Calculated properties

Task: estimate the rev-vdW-DF2 result for an ordered monolayer of the thiol C18H38S (R-SH → RS* + H*, R = octadecyl, H* on a surface anion) on clean (110) facet of RuO2 (grafting density 2.55 molecules/nm², 1 per simulation cell) (remark: this kind of calculation missed its lab check; r2SCAN+rVV10's magnetism here may be an artefact; without spin, though the layer may be magnetic).
Answer: molecular layer thickness, taken as the vertical distance from the uncoated surface's top atom to the layer's top atom, H not counted 11.5 Å

Q: What does rev-vdW-DF2 give for an ordered monolayer of the carboxylic acid C11H5F17O2 (R-COOH → RCOO* + H*, R = 1H,1H,2H,2H-perfluorodecyl, H* on a surface anion) on clean (100) facet of MgO (grafting density 2.84 molecules/nm², 1 per simulation cell) (remark: this kind of calculation missed its lab check)?
A: The molecular layer thickness, taken as the vertical distance from the uncoated surface's top atom to the layer's top atom, H not counted is 12.7 Å.

Q: What does rev-vdW-DF2 give for an ordered monolayer of the alcohol C12H26O (R-OH → RO* + H*, R = dodecyl, H* on a surface anion) on bare AlN(10-10) (3.24 molecules per nm², 1 per cell) (remark: this kind of calculation missed its lab check)?
A: The molecular layer thickness, taken as the vertical distance from the uncoated surface's top atom to the layer's top atom, H not counted is 10.5 Å.

Q: What does rev-vdW-DF2 give for an ordered monolayer of the carboxylic acid C9H18O2 (R-COOH → RCOO* + ½ H2, R = octyl) on bare θ-TaN(0001), ending in Ta (grafting density 4.48 molecules/nm², 1 per simulation cell) (remark: this kind of calculation missed its lab check; a carboxylate has bent over, and binds through its carbon too)?
A: The molecular layer thickness, taken as the vertical distance from the uncoated surface's top atom to the layer's top atom, H not counted is 9.8 Å.

Q: What does rev-vdW-DF2 give for an ordered monolayer of the phosphonic acid C12H24F3O3P (R-PO(OH)2 → RPO3H* + H*, R = 12,12,12-trifluorododecyl, H* on a surface anion) on bare wurtzite ZnO(10-10) (3.98 molecules per nm², 2 per cell) (remark: this kind of calculation missed its lab check; protons moved, so the layer isn't quite the equation's product)?
A: The molecular layer thickness, taken as the vertical distance from the uncoated surface's top atom to the layer's top atom, H not counted is 15.3 Å.

Q: What does rev-vdW-DF2 give for an ordered monolayer of the carboxylic acid C7H6O2 (R-COOH → RCOO* + H*, R = phenyl, H* on a surface anion) on bare tetragonal SrTiO3(001), SrO-ended (2.2 molecules per nm², 2 per cell) (remark: this kind of calculation missed its lab check)?
A: The molecular layer thickness, taken as the vertical distance from the uncoated surface's top atom to the layer's top atom, H not counted is 4.4 Å.

Q: What does rev-vdW-DF2 give for an ordered monolayer of the thiol C11H22S (R-SH → RS* + ½ H2, R = undec-10-enyl) on clean (100) facet of TiN (grafting density 4.48 molecules/nm², 2 per simulation cell) (remark: this kind of calculation missed its lab check)?
A: The molecular layer thickness, taken as the vertical distance from the uncoated surface's top atom to the layer's top atom, H not counted is 13.4 Å.

Q: What does rev-vdW-DF2 give for an ordered monolayer of the sulfonic acid C8H18O3S (R-SO3H → RSO3* + ½ H2, R = octyl) on bare (111)-oriented silver surface (grafting density 3.97 molecules/nm², 2 per simulation cell) (remark: this kind of calculation missed its lab check)?
A: The molecular layer thickness, taken as the vertical distance from the uncoated surface's top atom to the layer's top atom, H not counted is 10.5 Å.

Q: What does rev-vdW-DF2 give for an ordered monolayer of the alkyne C14H26 (R-C≡CH → RCC* + ½ H2, R = dodecyl) on clean (110) facet of NiAl (grafting density 3.46 molecules/nm², 2 per simulation cell) (remark: this kind of calculation missed its lab check)?
A: The molecular layer thickness, taken as the vertical distance from the uncoated surface's top atom to the layer's top atom, H not counted is 11.0 Å.

Task: estimate the rev-vdW-DF2 result for an ordered monolayer of the amine C18H39N (R-NH2 → RNH2*, R = octadecyl) on unpassivated tetragonal W2N(001) slab with the β-Mo2N structure (grafting density 3.64 molecules/nm², 2 per simulation cell) (remark: this kind of calculation missed its lab check).
Answer: molecular layer thickness, taken as the vertical distance from the uncoated surface's top atom to the layer's top atom, H not counted 16.2 Å

Q: What does rev-vdW-DF2 give for an ordered monolayer of the carboxylic acid C7H6O2 (R-COOH → RCOO* + H*, R = phenyl, H* on a surface anion) on clean (10-10) facet of GaN (grafting density 2.43 molecules/nm², 2 per simulation cell) (remark: this kind of calculation missed its lab check)?
A: The molecular layer thickness, taken as the vertical distance from the uncoated surface's top atom to the layer's top atom, H not counted is 5.0 Å.

Task: estimate the rev-vdW-DF2 result for an ordered monolayer of the aminosilane C14H16F17NSi (O-H* + R-SiMe2(NMe2) → O-SiMe2R* + HNMe2, R = 1H,1H,2H,2H-perfluorodecyl) on Si(111), with one OH on each top Si atom (grafting density 2.23 molecules/nm², 2 per simulation cell) (remark: this kind of calculation missed its lab check).
Answer: molecular layer thickness, taken as the vertical distance from the uncoated surface's top atom to the layer's top atom, H not counted 11.1 Å

Task: estimate the rev-vdW-DF2 result for an ordered monolayer of the carboxylic acid C12H24O2 (R-COOH → RCOO* + ½ H2, R = undecyl) on bare Ir(111) (4.49 molecules per nm², 2 per cell) (remark: this kind of calculation missed its lab check).
Answer: molecular layer thickness, taken as the vertical distance from the uncoated surface's top atom to the layer's top atom, H not counted 13.8 Å

Task: estimate the rev-vdW-DF2 result for an ordered monolayer of the thiol C6H5F9S (R-SH → RS* + ½ H2, R = 1H,1H,2H,2H-perfluorohexyl) on clean (110) facet of RuAl (grafting density 2.28 molecules/nm², 2 per simulation cell) (remark: this kind of calculation missed its lab check; r2SCAN+rVV10's magnetism here may be an artefact).
Answer: molecular layer thickness, taken as the vertical distance from the uncoated surface's top atom to the layer's top atom, H not counted 7.2 Å

Q: What does rev-vdW-DF2 give for an ordered monolayer of the phosphonic acid C12H27O3P (R-PO(OH)2 → RPO3H* + ½ H2, R = dodecyl) on bare (0001)-oriented cobalt surface (grafting density 4.76 molecules/nm², 1 per simulation cell) (remark: this kind of calculation missed its lab check)?
A: The molecular layer thickness, taken as the vertical distance from the uncoated surface's top atom to the layer's top atom, H not counted is 17.4 Å.

Task: estimate the rev-vdW-DF2 result for an ordered monolayer of the amine C4H11N (R-NH2 → RNH2*, R = butyl) on bare (10-10)-oriented ruthenium surface (grafting density 3.49 molecules/nm², 2 per simulation cell) (remark: this kind of calculation missed its lab check).
Answer: molecular layer thickness, taken as the vertical distance from the uncoated surface's top atom to the layer's top atom, H not counted 5.2 Å

Q: What does rev-vdW-DF2 give for an ordered monolayer of the sulfonic acid C18H38O3S (R-SO3H → RSO3* + H*, R = octadecyl, H* on a surface anion) on bare rutile TiO2(110) (2.61 molecules per nm², 1 per cell) (remark: this kind of calculation missed its lab check; sensitive to the slab's thickness)?
A: The molecular layer thickness, taken as the vertical distance from the uncoated surface's top atom to the layer's top atom, H not counted is 12.8 Å.

Q: What does rev-vdW-DF2 give for an ordered monolayer of the carboxylic acid C7H5F9O2 (R-COOH → RCOO* + ½ H2, R = 1H,1H,2H,2H-perfluorohexyl) on bare (110)-oriented tungsten surface (grafting density 2.83 molecules/nm², 1 per simulation cell) (remark: this kind of calculation missed its lab check; a carboxylate has bent over, and binds through its carbon too)?
A: The molecular layer thickness, taken as the vertical distance from the uncoated surface's top atom to the layer's top atom, H not counted is 8.2 Å.

Task: estimate the rev-vdW-DF2 result for an ordered monolayer of the carboxylic acid C7H6O2 (R-COOH → RCOO* + ½ H2, R = phenyl) on clean (100) facet of ZrN (grafting density 4.77 molecules/nm², 2 per simulation cell) (remark: this kind of calculation missed its lab check).
Answer: molecular layer thickness, taken as the vertical distance from the uncoated surface's top atom to the layer's top atom, H not counted 7.0 Å

Q: What does rev-vdW-DF2 give for an ordered monolayer of the aminosilane C16H37NSi (O-H* + R-SiMe2(NMe2) → O-SiMe2R* + HNMe2, R = dodecyl) on hydroxylated rutile SnO2(110), with 4.7 terminal OH and 4.7 bridging OH per nm² (grafting density 2.33 molecules/nm², 1 per simulation cell) (remark: this kind of calculation missed its lab check; sensitive to the slab's thickness)?
A: The molecular layer thickness, taken as the vertical distance from the uncoated surface's top atom to the layer's top atom, H not counted is 9.2 Å.

Task: estimate the rev-vdW-DF2 result for an ordered monolayer of the phosphonic acid C7H9O3P (R-PO(OH)2 → RPO3H* + ½ H2, R = benzyl) on bare (110)-oriented molybdenum surface (grafting density 4.09 molecules/nm², 2 per simulation cell) (remark: this kind of calculation missed its lab check).
Answer: molecular layer thickness, taken as the vertical distance from the uncoated surface's top atom to the layer's top atom, H not counted 7.5 Å

Task: estimate the rev-vdW-DF2 result for an ordered monolayer of the sulfonic acid C12H26O3S (R-SO3H → RSO3* + ½ H2, R = dodecyl) on bare (110)-oriented tantalum surface (grafting density 4.35 molecules/nm², 1 per simulation cell) (remark: this kind of calculation missed its lab check).
Answer: molecular layer thickness, taken as the vertical distance from the uncoated surface's top atom to the layer's top atom, H not counted 15.5 Å

Q: What does rev-vdW-DF2 give for an ordered monolayer of the carboxylic acid C13H23F3O2 (R-COOH → RCOO* + ½ H2, R = 12,12,12-trifluorododecyl) on bare (111)-oriented nickel surface (grafting density 3.85 molecules/nm², 1 per simulation cell) (remark: this kind of calculation missed its lab check)?
A: The molecular layer thickness, taken as the vertical distance from the uncoated surface's top atom to the layer's top atom, H not counted is 14.2 Å.

Task: estimate the rev-vdW-DF2 result for an ordered monolayer of the phosphonic acid C10H6F17O3P (R-PO(OH)2 → RPO3* + H2, R = 1H,1H,2H,2H-perfluorodecyl) on bare (111)-oriented platinum surface (grafting density 3.75 molecules/nm², 1 per simulation cell) (remark: this kind of calculation missed its lab check).
Answer: molecular layer thickness, taken as the vertical distance from the uncoated surface's top atom to the layer's top atom, H not counted 15.4 Å